Calculations on MnSn2O2Br2 [C2/m, monoclinic] with r²SCAN+U+rVV10 yield an average electron effective mass of 0.41 m_0.
With r²SCAN+rVV10, we obtain for MgZnSe2 [Pna21] an average electron effective mass of 0.19 m_0.
With r2SCAN, we obtain for titanite-type CaAlSiO4F an average electron effective mass of 0.50 m_0.
With r²SCAN+U, we obtain for GdMoO4 [I41/amd] an average electron effective mass of 3.10 m_0.